According to DFT (r2SCAN), the sodium interstitial in HfC (hafnium monocarbide) [Fm-3m] (remark: not checked against measurements) has a solution energy of Na relative to bulk Na of 8.69 eV.
According to r²SCAN+rVV10, vacancy-compensated Zr-doped zinc-blende Zn0.67Mg0.33O (Zr on 2.08% and vacancies on 2.08% of cation sites) (stress-free, one quasi-random Zn30Mg16ZrO48 cell) has a mean Bader charge on Zn atoms of 1.27 e, a mean Bader charge on Mg atoms of 1.73 e, a mean Bader charge on Zr atoms of 2.50 e and a mean Bader charge on O atoms of -1.42 e.
At the PBEsol on rescaled r²SCAN geometries level, an additional C atom in a-MoN (mean over cells, without zero-point energy) (remark: not checked against measurements; a most stable site has a host atom moved to another place, and a lower one may have been missed; the glass itself settled at a saddle, which makes this unsure; leaves out a cell with no converged saddle; for H in metallic glasses such barriers are mostly above the measured ones; a learned potential made the glass) shows a diffusivity activation energy (E_a) of 3.05 eV.
According to ωB97M-V/SMD//B3LYP-D4, the aqueous cleavage of the Si-O bond of SiH-O at a corner of the cage Si4O6, whose other corners bear H (a cluster model of hydrogen silsesquioxane) by F⁻ (3 further explicit waters, etchant at 1 mol/L, associative path) (remark: this method missed its lab check; rough, as its top isn't a saddle) has a gas-phase electronic contribution to ΔG‡ at 25 °C of -34.8 kJ/mol, a contribution of implicit solvation to the free energy of activation at 25 °C of 10.5 kJ/mol, a zero-point component ΔE_ZPE of the Gibbs activation energy at 25 °C of 7.3 kJ/mol and a thermal enthalpy component of the free energy barrier at 25 °C of -0.3 kJ/mol.
According to DFT (r2SCAN), a rhenium atom occupying a tantalum lattice site in Ta2C (ditantalum carbide) [P-3m1] (rich limits set by the pure elements or spontaneous vacancies, ignoring other compounds) (remark: not checked against measurements) has a solution energy of Re under Ta-rich conditions, relative to bulk Re of 1.40 eV and a solution energy of Re under C-rich conditions, relative to bulk Re of 0.31 eV.
At the harmonic transition-state theory on r²SCAN+rVV10//rev-vdW-DF2 level, NH3(a) → NH2(a) + H(a) on Si-terminated NbSi2(10-12) predosed to a coverage of 5.9 N atoms/nm² (1.53 nm² cell) (remark: the same calculation in rev-vdW-DF2 missed its lab check on clean surfaces' barriers; the layer has a lower arrangement that the search missed; the surface itself rearranges; counts from the reactant's rearranged layer; the top may be too high, as its layer is in a higher form than the reactant's; any barrier to entering the layer is left out) shows a log10(reaction probability per collision from the gas) at 300 °C, site blocking by the layer ignored of -1.2.
At the harmonic transition-state theory on RPBE//rev-vdW-DF2 level, CH3F* → CH3* + F* on Rh(100) (remark: a lower path, on which other bonds change too, may exist) shows a log10 of the reverse reaction rate per site in s⁻¹ at unit coverages and 300 °C of -3.2 and a log10 of the reactive sticking coefficient at 300 °C of -16.0.
At the harmonic transition-state theory on rev-vdW-DF2 level, the surface reaction CNC(CH3)NC(ads) + O(ads) → CNC(CH2)NC(ads) + OH(ads) on Ni(111) (remark: this method missed its lab check on barriers) shows a log10 of the forward rate constant in s⁻¹ at 200 °C, per site at unit coverages of -1.0, a log10 of the forward rate constant in s⁻¹ at 300 °C, per site at unit coverages of 1.3, a log10 of the forward rate constant in s⁻¹ at 400 °C, per site at unit coverages of 2.9 and a log10 of the reverse reaction rate per site in s⁻¹ at unit coverages and 300 °C of 8.4.
At the harmonic transition-state theory on RPBE//rev-vdW-DF2 level, the reaction Ir(EtCp)(cod)* → Ir(EtCp)* + cod* on Ir(111) precovered with 5.6 CO per nm² (1.61 nm² cell, cod: 1,5-cyclooctadiene) (remark: the barrier may be too high, as the path starts above the reactants' lowest state; DFT didn't follow the whole path; may be too fast, as any rise to the separated fragments isn't counted) shows a log10(reaction probability per collision from the gas) at 300 °C, site blocking by the layer ignored of -43.3.
At the r²SCAN + T-matrix and Boltzmann transport level, the cobalt interstitial in AlN (aluminium nitride) (charge -1, no free-carrier scattering, 1e20 defects/cm³, averaged over directions) (remark: this method missed its lab check on dopants that give free carriers; the defect's scattering is probably a little low) shows a κ_lat at 300 K with defect-induced IFC changes alone (defect mass set to zero) of 192 W/(m·K).
At the binary-encounter-Bethe (BEB) theory on G0W0 levels//ωB97X-D3(BJ) level, gaseous WCp2 (name: bis(cyclopentadienyl)tungsten) (remark: not checked against measurements) shows a total electron ionization (EI) cross-section maximum of 33.0 Å² and an electron energy at which the ionization cross section peaks of 66 eV.
At the rev-vdW-DF2 level, an ordered monolayer of the carboxylic acid C11H5F17O2 (R-COOH → RCOO* + H*, R = 1H,1H,2H,2H-perfluorodecyl, H* on a surface anion) on pristine (10-10) face of GaN (3.04 molecules per nm², 1 per cell) (remark: not checked against measurements) shows a per-molecule reaction energy ΔE_r (from the uncoated surface and gaseous reactant, ΔE_r < 0 favorable) of -4.19 eV and an energy change per unit area on reaction of the gas with the uncoated surface (negative if energy is released) of -12.7 eV/nm².
At the ωB97M-V/SMD//B3LYP-D4 level, silicon-germanium bond oxidation by an aqueous etchant of H2O2 plus HCl in the SiH2(OH)-GeH3 cluster used to model SiGe (3 further explicit waters, etchant at 1 mol/L, its parts already together, multistep oxidation) (remark: this method missed its lab check; ωB97M-V's barriers for Ge and SiGe are far above those from measured etch rates) shows a gas-phase electronic contribution to ΔG‡ at 25 °C of 0.4 kJ/mol, a contribution of implicit solvation to the free energy of activation at 25 °C of 34.5 kJ/mol, a zero-point component ΔE_ZPE of the Gibbs activation energy at 25 °C of -0.3 kJ/mol, a thermal enthalpy component of the free energy barrier at 25 °C of -0.6 kJ/mol and a −TΔS‡ at 25 °C of 51.7 kJ/mol.
According to r²SCAN ΔSCF on r²SCAN+rVV10 geometries, a Cl atom (bonded to 3 Zn of the surface) of reacted TiCl4 (split into Cl3Ti (on F, O and Zn) and Cl (on Zn)) on fluorinated wurtzite ZnO(10-10) (F coverage 11.9 nm⁻²) (coverage 0.75 per nm²) (remark: its lab check passed, but had no case like this; the surface is metastable, as it has a lower form; other products may be lower) has an E_B(Cl 2p3/2) (adsorbate-free surface E_vac = 0, calibrated to one experimental line) of 206.01 eV.
At the r²SCAN+rVV10 level, a 3-layer stack of α-In2Se3-type Ga2Se3 (fourfold side down) in AbBcA BcCaB CaAbC stacking (sites lettered from the bottom, anions in capitals) (remark: not checked against measurements; rough, as the gap is nearly or fully closed) shows a layer 2 contribution to the CBM (layers counted from the bottom) of 5 % and a layer 3 contribution to the CBM (layers counted from the bottom) of 0.00 %.
At the transition-state theory with Eckart tunneling on ωB97M-V//ωB97X-D3(BJ) level, TiCl3I + HI → TiCl2I2 + HCl (gas-phase protonolysis) (remark: this method missed its lab check on rates) shows a high-pressure-limit log₁₀(reaction efficiency per collision) at 100 °C of -14.2, a high-pressure-limit log₁₀(reaction efficiency per collision) at 200 °C of -12.0, a high-pressure-limit log₁₀(reaction efficiency per collision) at 300 °C of -10.5 and a high-pressure-limit log₁₀(reaction efficiency per collision) at 400 °C of -9.5.
According to r²SCAN+rVV10, gallium and gadolinium co-doped zinc blende AlN, 12.5 at.% Ga and 12.5 at.% Gd on the cation sublattice (stress-free, one quasi-random Al36Ga6Gd6N48 cell) has an average effective coordination number of Al of 4.0, a mean Al bond length of 1.905 Å, an average effective coordination number of Gd of 4.0, a mean Gd bond length of 2.225 Å, an average effective coordination number of Ga of 4.0 and a mean Ga bond length of 1.963 Å.
According to r²SCAN+rVV10, a slab model of the antipolar orthorhombic Pbca ZrO2 (001) surface (free-standing, 6 cation layers) (indexed on a 10.1 × 5.3 × 5.1 Å cell, bare, doped with 1 La for Zr and 1 interstitial H per 53 Å² cell, dopants in the middle layers) (remark: not checked against measurements; the k-mesh can miss a band edge) has an ionisation energy I measured to the upper of the slab's two vacuum levels of 6.98 eV, a depth of the valence band maximum below the lower of the two surface vacuum levels of 6.51 eV, an electron affinity E_ea of the termination with the higher vacuum energy of 3.34 eV, an electron affinity (EA) on the lower-vacuum-level side of 2.87 eV and a theoretical band gap (counting any surface states) of 3.6 eV.
According to HSE06 on r²SCAN geometries, an O atom (bonded to 2 In and 1 Ga; 3.49 Å from the defect) at an O vacancy (charge 0; the missing O was bonded to 3 In; nearest metals In at 1.5 Å, In at 2.3 Å, In at 2.8 Å, In at 3.8 Å and In at 3.9 Å) in amorphous In-Ga-Zn oxide (In:Ga:Zn = 4:1:1) (remark: such values missed their lab check; a learned potential made the glass; includes a lasting rearrangement of the glass) has a ¹⁷O C_Q of 4.24 MHz.
According to RPBE-D3//r²SCAN+rVV10, TaCl5 adsorbate on a hydroxylated In2O3(111) surface (bixbyite structure) with a bridging OH coverage of 3.4 per nm² (coverage 0.56 per nm², intact) (remark: not checked against measurements; a bond of the surface opens) has an E_ads (negative for stable adsorption) of -2.52 eV.
According to DFT (r2SCAN), Hf0.5Zr0.5O2:Tb (Pca2₁, 6.25% cation-site substitution, 1.56% of O sites vacant for charge balance) (stress-free, one quasi-random Hf15Zr15Tb2O63 cell, single domain, axis 1 the long one and 3 along the polarization as counted from fluorite) (remark: not checked against measurements) has a C44 of 85 GPa, a C55 of 76 GPa and a C66 of 113 GPa.
At the DFT (r2SCAN) level, H_i at the Al-terminated core of the 30° Shockley partial in AlAs (aluminium arsenide) [F-43m] (Burgers vector 1/6⟨112⟩, line along ⟨110⟩, glide plane (111), core structure: glide set, with its core atoms paired along the line, one defect per 16.1 Å of line) (remark: this method missed its lab check in Si; includes the potential of a charged line, which depends on the cell) shows a dislocation binding energy with the Fermi level at the middle of the band gap, positive if attractive, defect charge -1 in the bulk and +1 at the dislocation core of 2.08 eV and a segregation energy to the dislocation for charge state +1, sign chosen so that positive means attraction of 2.27 eV.
At the rev-vdW-DF2 level, the reaction MoH2Cp2* + O* → MoH2(cyclo[CCHCHCHCH])(Cp)* + OH* on Mo(321) precovered with 10.8 O per nm² (1.67 nm² cell) (remark: the barrier may be far too high, as the path may not begin at the reactant's lowest pose) shows a C-H bond length in the transition state (breaking bond) of 1.54 Å, a H-O bond length in the transition state (forming bond) of 1.25 Å, an imaginary frequency of the transition state (magnitude, rigid slab) of 1519 cm⁻¹, a transition-state net Bader charge of the adsorbate of -1.86 e and a zero-point energy contribution to the forward activation barrier of -0.11 eV.
According to PBEsol on HSE06 geometries, interstitial H (charge -1; 0.1 Å into the Si0.75Ge0.25 from the interface; nearest its centre are H at 0.0 Å, Si at 1.5 Å and O at 2.3 Å) in a stack of SiO2 on Si0.75Ge0.25(110) biaxially strained to the Si lattice constant (remark: atoms' shifts narrowly missed their lab check; one small model of the interface) has a defect-induced Si 2p core-level binding energy shift (initial-state approximation, mean of 2 atoms at 3.7 Å from the defect centre, lower-valued of 2 groups there) of -0.33 eV, a defect-induced Si 2p XPS binding energy shift in the initial-state approximation for the one atom of the higher-valued of 2 types located 3.7 Å from the center of the defect of -0.20 eV and a defect-induced O 1s BE shift in the initial-state approximation (one atom, 3.7 Å from the defect center) of -0.30 eV.
According to DD-RSH-CAM, a niobium atom occupying a hafnium lattice site in monoclinic hafnium dioxide (remark: less sure for a partly filled d or f shell; a charge may not be stable; this method missed its lab check) has a (−/2−) defect level below the bottom of the conduction band of 0.08 eV.
At the hybrid DFT (HSE06) level, a nickel atom occupying a gallium lattice site in luzonite Ga0.75Al0.25As [P-43m] (an ordered alloy) (remark: less sure for a partly filled d or f shell; a charge may not be stable; this method missed its lab check) shows a (−/2−) defect level above the top of the valence band of 1.45 eV and a (−/2−) defect level below the bottom of the conduction band of 0.23 eV.
According to r²SCAN with semicore states, an O atom (bonded to 1 In, 1 Ga and 1 Zn at 1.85 to 2.09 Å) in amorphous mixed oxide of indium, gallium and zinc in the atomic proportions 2:1:3 (defect-free, quenched sample 4) (remark: such values missed their lab check; a learned potential made the glass) has a ¹⁷O C_Q of -5.77 MHz.
At the binary-encounter-Bethe (BEB) theory on G0W0 levels//ωB97X-D3(BJ) level, gaseous GeH(vinyl) (name: hydrido(vinyl)germanium) (remark: this method missed its lab check) shows a total electron ionization (EI) cross-section maximum of 9.80 Å².
At the DFT (r2SCAN) level, V_Si plus added H close to the interface between Si3N4 and Si(001) (3.8 Å into the Si from interface 1) (remark: one site in one model; the defect moves or rebonds away from this site; includes a wider rearrangement of the stack; its rebonding leaves an atom further out short of a bond; a broken-symmetry spin state; not checked against measurements) shows an energy required to remove the H atom to a free neutral atom at fixed defect charge -1 of 2.40 eV.
According to r²SCAN + defect scattering theory, the nitrogen interstitial adjacent to a vacant aluminum site in Al2Ti [Cmmm] (vacancy on the 2d Al site, in a hole beside the vacant site, with the a axis shorter than b) (remark: not checked against measurements) has a direction-averaged residual resistivity per atomic percent in the dilute limit of 18.4 μΩ cm per at.%, a dρ_0,a/dc (c → 0) of 11.3 μΩ cm per at.%, a specific residual resistivity along the b axis (dilute limit) of 18.3 μΩ cm per at.% and a c-axis residual resistivity per atomic percent in the dilute limit of 25.8 μΩ cm per at.%.
At the r²SCAN ΔSCF on r²SCAN+rVV10 geometries level, a C atom (bonded to H and 2 C; one of 3 alike) of intact adsorbed pyridine on Cl:Si0.5Ge0.5(100)-(2×1) with both atoms of every dimer singly Cl-terminated (coverage 0.82 per nm²) (remark: not checked against measurements; one random arrangement of the alloy; a bond of the surface opens) shows an initial-state part of the C 1s shift (relative to C bonded to H and 2 C in gaseous pyridine, a mean over 3 such atoms) of 2.21 eV.
At the HSE06 ΔSCF on r²SCAN+rVV10 geometries level, a surface Ti atom (bonded to 5 O, and to F of the adsorbate; 0.8 Å below the adsorbate-free surface's top heavy atom) beside reacted SiF4 (split into F3Si (on O and Ti) and F (on Ti)) on pristine (101) facet of anatase TiO2 (coverage 0.86 per nm²) (remark: its lab check passed, but had no case like this; its calibration, in a metal, may not carry over; other products may be lower; less sure for a transition metal in a compound) shows an E_B(Ti 2p3/2) (adsorbate-free surface E_vac = 0, calibrated to one experimental line) of 463.57 eV.